DFT results

crystal & symmetry & system & theory & result & measured \\
\hline
Cr2Hf2C3 & C2/m & - & PET-OMat-S (machine-learned potential) & shear modulus (Hill average) 135.8 GPa; Young's modulus (Hill average) 339.7 GPa; Poisson's ratio (Hill average) 0.251; longitudinal speed of sound in a polycrystal 6.349 km/s; transverse speed of sound in a polycrystal 3.661 km/s; elastic Debye temperature 534.0 K & - \\
TiNb2MoS8 & Imm2 & - & LDA & density of states within about 0.4 eV of the Fermi level 0.662 states/eV per atom & - \\
Mn3Fe3Ga2 & Pmmm & - & PBEsol+DMFT & largest lasting moment of a d shell in the paramagnet 2.220 μB; largest instantaneous moment of a d shell 2.803 μB & - \\
Gd2B3C2 & Cmmm, orthorhombic & -0.75% [001] uniaxial strain & GGA-PBEsol & density of states within about 0.2 eV of the Fermi level 0.324 states/eV per atom; spin polarisation near the Fermi level -5.37 %; largest spin moment on one atom 6.919 μB; energy relative to the unstrained cell 0.416 meV/atom; uniaxial stress, positive in tension -1.514 GPa & - \\
Cs2HI & P4/mbm, tetragonal & - & GGA-PBEsol & calculated smallest direct gap 2.895 eV & - \\
VTiTaGe3 & Imm2, orthorhombic & 15 GPa & optB88-vdW & density of states within about 0.2 eV of the Fermi level 0.761 states/eV per atom & - \\
HfIr & P4/mmm, tetragonal & - & GGA-PBEsol & bulk modulus 227 GPa & - \\
Na2Al2As3 & P21/c & +1.2% biaxial strain in the (010) plane & vdW-DF2 & calculated smallest direct gap 1.293 eV & - \\
C7H10O5 & P21 & at 1 GPa & PET-MAD-S 1.6+D3(BJ) (machine-learned potential) & lowest optical phonon at the zone centre (negative if imaginary) 54.02 cm⁻¹ & - \\
hexagonal Fe3Ge & - & -1.2% [0001] uniaxial strain & LDA & magnetic moment 1.44 μB/atom & unstrained Fe3Ge (ε (hexagonal), P63/mmc): saturation moment per atom = 1.65 μB \\
C6F8O4 & P-1, triclinic & 1.5 GPa & PBEsol+D3 & volume 10.4 Å³/atom & - \\
TiZr2C2 & Immm, orthorhombic & (001) biaxial strain, ε = +1% & GGA-PBEsol & volume 14.3 Å³/atom & - \\